| Crystal | Symmetry | System | Theory | Remark | Formation energy per atom [eV atom⁻¹] |
|---|---|---|---|---|---|
| Hf6ZrTiAs2 | P4/mmm, tetragonal | - | r2SCAN | - | 0.07 |
| Au3Ge | Pm-3m | - | HSE06 | doubtful: it includes the strain energy of another functional's geometry | 0.14 |
| NiPd2In3 | P3m1, trigonal | - | PBEsol | - | -0.09 |
| InAl2PSb2 | Cm, monoclinic | - | r2SCAN | - | -0.33 |
| Nb3WSi2C6 | P3m1, trigonal | - | BEEF-vdW | - | 0.16 |
| ScInSeTe2 | R-3m, rhombohedral | R-3m ordering, 33% unlike pairs | r²SCAN+D3(BJ) | - | -0.98 |
| Cs2PdF3Br | Amm2, orthorhombic | - | HSE06 | - | -2.10 |
| KLaTi2O6 | Fm-3m | - | PBEsol | - | -3.13 |
| Hf6Sn2As | P-62m, hexagonal | - | rev-vdW-DF2 | doubtful: it includes the strain energy of another functional's geometry | -0.47 |
| Ni5SnS2 | I4/mmm, tetragonal | - | MACE-MPA-0 (machine-learned potential) | doubtful: it includes the strain energy of another functional's geometry | -0.32 |
| 2H-WSSe | P63mc, hexagonal | - | rev-vdW-DF2 | - | -0.50 |
| NiAgCuAl | Pmmm, orthorhombic | - | OFR2 | - | -0.14 |
| Cs2YbBrCl3 | Cmme, orthorhombic | - | MACE-MPA-0 (machine-learned potential) | - | -2.29 |
| HgMg3Se2Te2 | R3m, rhombohedral | - | r2SCAN | - | -0.99 |
| Ca2Li2STeF2 | P4mm, tetragonal | - | vdW-DF3-opt1 | - | -2.49 |
| Ga5Al3As8 | Amm2, orthorhombic | - | optPBE-vdW | doubtful: it includes the strain energy of another functional's geometry | -0.41 |
| MgCePd2P2 | P-3m1, trigonal | - | RPA@r²SCAN | - | -1.05 |
| PbSi4C3Ge2 | Imm2, orthorhombic | - | rev-vdW-DF2 | - | 0.26 |
| Ba2LuBiO6 | C2/m, monoclinic | - | PBEsol+D3(BJ) | - | -2.67 |
| MgAu2Ga | Fm-3m, cubic | - | TM | - | -0.34 |
| Zr3HfSe2Te6 | P2/m, monoclinic | - | PET-OMAD-S (machine-learned potential) | doubtful: it includes the strain energy of another functional's geometry | -0.98 |
| HfTiS3Se | Cm, monoclinic | - | HSE06+D3(BJ) | doubtful: it includes the strain energy of another functional's geometry | -1.60 |
| TaZnGa2 | P4/mmm, tetragonal | - | r2SCAN | - | -0.09 |
| Nb2Ta3Mo4 | P-3m1, trigonal | - | HSE06 | - | -0.16 |
| CdGa4P4Se | R3m, rhombohedral | - | r2SCAN | - | -0.52 |
| NbRuCoTi | F-43m, cubic | - | HSE06 | not the ground state; doubtful: it includes the strain energy of another functional's geometry | -0.56 |
| C2F6O | P21/m, monoclinic | - | SevenNet-0 (machine-learned potential) | doubtful: it includes the strain energy of another functional's geometry | -1.24 |
| C6H8N2O4S | P21/m, monoclinic | - | rVV10 | - | -0.52 |
| Al7P2Bi3Sb2 | Cm, monoclinic | - | r2SCAN | - | -0.22 |
| Sn3Zn2CdSe3Te3 | P31m | - | r2SCAN | - | -0.46 |
| In2Ga5P5Sb2 | R3m, rhombohedral | - | r2SCAN | - | -0.33 |
| Ba2Pd2Ag | C2/c, monoclinic | - | PBEsol | - | -0.45 |